compound, symmetry, method, formation enthalpy [eV per atom]
Al4 Ir1 Pd1 Sr2, Amm2, r2SCAN meta-GGA, -0.7
Co1 Fe1 Hf4, I422, r2SCAN meta-GGA, -0.1
Li1 Nb8 O14, Pbam, r2SCAN meta-GGA, -2.6
K4PaNp3S8, R-3m, r²SCAN+rVV10, -1.9
DyH2Br, R-3m, r²SCAN+rVV10, -1.3
Au1 La2 Pd1 Zn4, Amm2, r2SCAN meta-GGA, -0.6
TlCrBrCl2, P4/mmm, r²SCAN+U+rVV10, -1.2
Ga2 Mn1 S1 Te3, P1, r²SCAN+rVV10, -0.5